We ran transition-state theory on r2SCAN+rVV10 on the reaction Si-H* + BuSH → Si-SBu* + H2 (BuSH = butanethiol) on (101) surface of α-cristobalite SiO2 with 4.9 Si–H bonds per nm² (supercell area 1.63 nm², p_gas = 10 Pa) (remark: this method missed its lab check on sticking probabilities) and found that its log10 of the net rate per site in s⁻¹, ignoring competing reactions (150 °C) is -19.1, its log10 of the net rate per site in s⁻¹, ignoring competing reactions (250 °C) is -15.6, its log10 of the net rate per site in s⁻¹, ignoring competing reactions (350 °C) is -13.2 and its log10 of the net rate per site in s⁻¹, ignoring competing reactions (450 °C) is -11.5.